Simulation summary

Q: What does r2SCAN+rVV10 give for Cl6 O1 Sr4(11-20) surface [P63mc] (top layer Cl (out of SrCl2), then SrCl (out of SrCl2) and Sr2OCl2)?
A: The outer atoms move out from slab middle (Cl) is -0.07 Å.

Task: estimate the r²SCAN result for Ti1 W7(2 1 1) surface [Im-3m] (top layer half a layer of W, then TiW3).
Answer: outer atoms move out from slab middle (W) -0.24 Å

Q: What does r²SCAN give for As2 Ba1 O1 Ti2(1 0 0) surface [P4/mmm] (top layer half a layer of TiAs2, then BaTiO)?
A: The outer atoms move out from slab middle (As) is -0.11 Å and the outer atoms move out from slab middle (Ti) is -0.18 Å.

Task: estimate the r²SCAN result for In5 S12 Y3(0 0 1) surface [P21/m] (top layer S, then InS).
Answer: outer atoms move out from slab middle (S) 0.38 Å